LiTi$_{3}$Co$_{8}$Si$_{4}$ (lithium titanium cobalt silicide) (Pm$\bar{3}$m); PET-OMat-S (machine-learned potential); ΔH$_{f}$ -0.63 eV per atom
Hf-Nb-Rh compound Hf$_{5}$NbRh$_{4}$ (P4/mmm), (110) face, 7.0 Å slab; HSE06; calculated energy band gap 0.00 eV
LiMgH3 (R-3), (11-20) surface, 5.0 Å film; HSE06; calculated energy band gap 3.85 eV
Zn-Ga compound Zn$_{2}$Ga (I4/mmm), Cd substituting for Ga (Cd$_\text{Ga}$), 1 out of 9; WC; density of states within about 0.4 eV of the Fermi energy 0.241 states/eV per atom
CuSnF6 (P-1); r2SCAN; magnetic moment 0.12 μB/atom
MgSnAt$_{4}$, neutral At vacancy defect (Vac$_\text{At}$) (next to 1 Mg and 2 Sn) in a sheet, 36 atoms/cell; r2SCAN; thickness between the outermost atoms 3.949 Å; average outward displacement of the defect's nearest neighbors -0.094 Å; maximum displacement of a host atom from its unrelaxed position 0.541 Å
vacancy-ordered double perovskite rubidium hexachlorozirconate (111), 5.8 Å slab; r2SCAN+rVV10; IP 7.28 eV
Al$_{3}$BN$_{2}$P$_{2}$ (11$\bar{2}$0) (P3m1), 4.9 Å slab; r2SCAN; CBM depth below vacuum 3.71 eV